First-principles data

Fr₂HgF₂Cl₂ (I4/mmm, tetragonal), (100)-oriented surface, 12.4 Å film / GGA-PBEsol / electron affinity 3.4 eV
CaMgAu₂ (P4/mmm, tetragonal), neutral vacant Mg site, 32-atom cell, from the pure elements / SG4 (remark: doubtful: it includes the strain energy of another functional's geometry) / defect formation energy 1.9 eV
Ni₅SnSe₂ (I4/mmm, tetragonal), nanosheet, 2 layers / HSEsol / theoretical band gap 0.0 eV
LaY₃Si₄ (Cm, monoclinic) / optB88-vdW / density of states within about 0.4 eV of the Fermi level 0.626 states/eV per atom